Computed values

formula, case, theory, remark, result
polar orthorhombic (Pca21) ZrO2 with Sc on 6.25% of the cation sites and compensating vacancies on 1.56% of the O sites, "(111) film at -1% biaxial strain, one quasi-random Zr30Sc2O63 cell, single domain, axis 1 the long one and 3 along the polarization as counted from fluorite", r²SCAN, not checked against measurements, "substrate-clamped piezoelectric constant d33,f in the out-of-plane direction -2.31 pm/V"
"hydroxylated monoclinic HfO2(001), with 7.6 bridging OH per nm²", "surface O atom (bonded to H and 2 Hf, and to Hf of the adsorbate; 0.2 Å above the adsorbate-free surface's top heavy atom) beside the adsorbed product of the step O-Hf(NEtMe)3* + H2O → O-Hf(NEtMe)2(OH)* + HNEtMe (earlier: Hf(NEtMe)4 binds at O-H and loses NEtMe as HNEtMe), coverage 0.95 per nm²", r²SCAN on r²SCAN+rVV10 geometries, the product may have lower forms, "ground-state QTAIM charge of O -1.37 e; net Bader charge of the core-ionized oxygen atom, core-hole charge included -0.86 e"
"ZrO2:(Al,Ta) in the polar Pca2₁ phase, on 6.25% and 6.25% of cation sites respectively", "stress-free, one quasi-random Zr28Al2Ta2O64 cell, uniform polarization reversal through the tetragonal structure", r²SCAN+rVV10, this method missed its lab check; real films switch at far lower fields, intrinsic Ec from the steepest slope of the path (forward) 6.7 MV/cm; intrinsic Ec from the steepest slope of the path (backward) 8.4 MV/cm
[AlMe2(OiPr)]2 adsorbed on α-cristobalite SiO2(101) with 4.9 single silanols per nm², "coverage 0.61 per nm², intact", RPBE-D3//r²SCAN+rVV10, the same calculation in r2SCAN+rVV10 missed its lab check, binding energy to the surface (negative if bound) -0.85 eV
low-density a-InGaZnO4 model with ρ = 4.75 g·cm⁻³, "Zn atom (bonded to 4 O; 3.63 Å from the defect) at an O vacancy holding one H (charge -1; as H on metal; the missing O was bonded to 2 In, 1 Ga and 1 Zn; nearest metals Zn at 2.1 Å, Ga at 2.2 Å, In at 2.6 Å, Ga at 3.2 Å and In at 3.2 Å)", r²SCAN, "not checked against measurements; a learned potential made the glass; it may ionize in a larger cell; metals trap two of the electrons, and in HSE06 such forms are almost never as stable as charge +1; includes a lasting rearrangement of the glass; without the cell's charged background, about 0.2 eV higher per unit of positive charge; with the core hole its sign may differ", Zn 1s XPS binding energy shift (initial-state approximation) referenced to the mean of all Zn sites in the defect-free film -0.39 eV; initial-state Zn 1s core-level binding energy shift relative to the same atom in the defect-free structure -0.45 eV
"GaN (wurtzite), Zn content 16.7% and Si content 16.7% of cation sites", "(0001) film at -2% biaxial strain, one quasi-random Ga32Zn8Si8N48 cell", LDA, the same calculation in HSE06 missed its lab check, computed VBM–CBM gap (counting any defect levels) 1.50 eV
interstitial hydrogen in amorphous indium gallium zinc oxide (In:Ga:Zn = 1:3:2), 168-atom sample no. 8, HSE06 + transition-state theory with r²SCAN prefactors, "a learned potential made the glass; the activation energy is too high, to judge by measurements", "log10 of the defect diffusivity in cm²/s, charge +1, 100 °C -17.0; log10 of the defect diffusivity in cm²/s, charge +1, 200 °C -13.7; log10 of the defect diffusivity in cm²/s, charge +1, 300 °C -11.6; log10 of the defect diffusivity in cm²/s, charge +1, 400 °C -10.1"
"HfO2:(Lu,Ta) in the polar Pca2₁ phase, on 12.5% and 12.5% of cation sites respectively", "stress-free, one quasi-random Hf24Lu4Ta4O64 cell, uniform polarization reversal with the polar and spacer layers swapping roles", GGA-PBEsol, the same calculation in r2SCAN+rVV10 missed its lab check; another path to the same state is lower; real films switch at far lower fields, intrinsic Ec from the steepest slope of the path (forward) 13.6 MV/cm; intrinsic Ec from the steepest slope of the path (backward) 15.3 MV/cm
"Hf0.5Zr0.5O2:(Y,Ta) in the polar Pca2₁ phase, on 3.12% and 3.12% of cation sites respectively", "stress-free, one quasi-random Hf15Zr15YTaO64 cell, uniform polarization reversal with the polar and spacer layers swapping roles", LDA, not checked against measurements; the band's highest image may be no saddle; another path to the same state is lower, barrier height for polarization switching 141.0 meV per formula unit
gaseous MoCl5(NHMe), name: pentachloro(methylamido)molybdenum, ωB97M-V without VV10//ωB97X-D3(BJ), -, molecular dipole moment 4.64 D
"cleavage of hydrogen from surface-bound CH2NH, with CH2N and H both staying adsorbed, on C54-TiSi2(111) terminated by silicon", -, optB88-vdW//rev-vdW-DF2, the same calculation in rev-vdW-DF2 missed its lab check, activation energy from the adsorbed reactant 1.30 eV; energy of the activated complex relative to the reactant in the gas phase -0.41 eV
the aqueous cleavage of the Si-N bond of Si(NHSiH3)F2-NHSiH3 (a cluster model of silicon nitride) by OH⁻, "3 further explicit waters, etchant at 1 mol/L, an alternative to the lowest path found, associative path", ωB97M-V/SMD//B3LYP-D4, this method missed its lab check; ωB97M-V's Si-N barriers are far below those from measured etch rates, "free energy of activation ΔG_act (25 °C, max. rise from reactants or any prior minimum) 55.0 kJ/mol"